Computed values

At the AFQMC level, Ca2TeF2 (P-3m1, no. 164) shows a cohesive energy of 4.685 eV/atom. At the AFQMC level, Rb2MgH4 (I4/mmm) shows a cohesive energy of 2.129 eV/atom. According to AFQMC, RbAsH4 (C2) has a cohesive energy of 2.167 eV/atom. According to AFQMC, BaSb (P-6m2, no. 187) has a cohesive energy of 3.520 eV/atom. According to AFQMC, AgAlS2 (P3m1) has a cohesive energy of 4.000 eV/atom. At the AFQMC level, BeMg3N2O (P4/mmm, no. 123) shows a cohesive energy of 4.441 eV/atom. According to AFQMC, CaH2S2 (P-3m1, no. 164) has a cohesive energy of 3.572 eV/atom. According to AFQMC, CFN (I4mm, no. 107) has a cohesive energy of 4.477 eV/atom. At the AFQMC level, InNF (C2/m) shows a cohesive energy of 3.939 eV/atom. At the AFQMC level, ordered LiMg0.5Cd0.5N (R3m, no. 160) shows a cohesive energy of 3.025 eV/atom. At the AFQMC level, COS (R3m) shows a cohesive energy of 4.942 eV/atom. At the AFQMC level, CClN (Imm2) shows a cohesive energy of 4.228 eV/atom. According to AFQMC, CIN (R3m, no. 160) has a cohesive energy of 4.044 eV/atom. At the AFQMC level, InBiSe3 (R3m, no. 160) shows a cohesive energy of 3.139 eV/atom. At the AFQMC level, KNCO (R3m, no. 160) shows a cohesive energy of 5.045 eV/atom. At the AFQMC level, CdI2-type SiS2 (P-3m1) shows a cohesive energy of 4.264 eV/atom. Experiment gives SiS2 (Ibam) a cohesive energy of 4.21 eV per atom (heats of formation). At the AFQMC level, AsSeI (C2/m, no. 12) shows a cohesive energy of 2.488 eV/atom. According to AFQMC, aluminium nitride (AlN) (Fmm2, no. 42) has a cohesive energy of 5.309 eV/atom. Experimentally, AlN (wurtzite, P63mc) has a cohesive energy of 5.81 eV per atom. At the AFQMC level, AlPS2Se2 (P1) shows a cohesive energy of 3.647 eV/atom. At the AFQMC level, Li2SiSeO6 (R3, no. 146) shows a cohesive energy of 4.633 eV/atom. At the AFQMC level, COTe (R3m) shows a cohesive energy of 4.330 eV/atom. At the AFQMC level, HgF2 (P42/mnm) shows a cohesive energy of 2.260 eV/atom. Measurements on HgF2 (Fm-3m) find a cohesive energy of 2.25 eV per atom (heats of formation). At the AFQMC level, As2SeSBr2 (Pm, no. 6) shows a cohesive energy of 2.674 eV/atom. At the AFQMC level, M-carbon (C) (C2/m) shows a cohesive energy of 7.321 eV/atom. Measurements on C (diamond, Fd-3m) find a cohesive energy of 7.36 eV per atom (bulk 3D crystal). At the AFQMC level, C3H12AlN (R3m, no. 160) shows a cohesive energy of 3.633 eV/atom. At the AFQMC level, ZnRbP (P-6m2, no. 187) shows a cohesive energy of 2.436 eV/atom. At the AFQMC level, antifluorite diberyllium carbide shows a cohesive energy of 5.179 eV/atom. Experimentally, it has a cohesive energy of 5.12 eV per atom (cubic, atomization energy from thermochemical data at 298 K). According to AFQMC, B4NP2As (Pmm2, no. 25) has a cohesive energy of 5.073 eV/atom. According to AFQMC, monoclinic NaHO (P21/m) has a cohesive energy of 3.549 eV/atom. As measured, NaHO (Cmcm) has a cohesive energy of 999.75 kJ/mol (298 K). According to AFQMC, carbon dioxide (CO2) (P4_2/mnm, no. 136) (relaxed from P42/mnm) has a cohesive energy of 5.696 eV/atom. At the AFQMC level, CBrN (Imm2, no. 44) shows a cohesive energy of 4.089 eV/atom. According to AFQMC, ordered Ge0.2Si0.8C (P3m1, no. 156) has a cohesive energy of 6.273 eV/atom.